First-principles data

crystal	system	theory	remark	segregation energy from an interstitial site in bulk TaN (negative if bound) (most stable site) [eV]
TaN (WC prototype), (11-21) twin boundary, Al interstitial	0.66 nm² per solute atom	PBEsol	not checked against measurements	-5.91